Computed values

formula	system	theory	remark	result
surface reaction Al(C2H5)Cl* → Al(C2H5)* + Cl* over η2-CuAl(001) (Al/Cu termination, b < c < a setting)	-	RPBE//rev-vdW-DF2	-	transition-state energy relative to the adsorbed reactant 0.50 eV
the gas-phase ligand exchange In(CH3)3 + SiF4 → In(CH3)2F + SiF3CH3	-	PBE0-D3(BJ)//ωB97X-D3(BJ)	not checked against measurements	H(products) − H(reactants) at 298 K 5.5 kJ/mol
outward diffusion of C at the TiN(100) surface	1.4 C atoms/nm², from its most stable site up to 2.15 Å deep to that on the surface	r2SCAN+rVV10 + harmonic transition-state theory on rescaled rev-vdW-DF2 geometries and vibrations	not checked against measurements; a host atom moved far off its site	base-10 logarithm of the rate constant in s⁻¹ at 200 °C -0.2; base-10 logarithm of the rate constant in s⁻¹ at 300 °C 2.2; base-10 logarithm of the rate constant in s⁻¹ at 400 °C 3.8
N2H4* → NH2NH* + H* on Ir(111) precovered with 2.9 PF3/nm²	cell cross-section 1.03 nm^2	rev-vdW-DF2	this method missed its lab check on clean surfaces' barriers; any barrier to entering the layer is left out	apparent activation energy relative to the gas-phase reactant -1.01 eV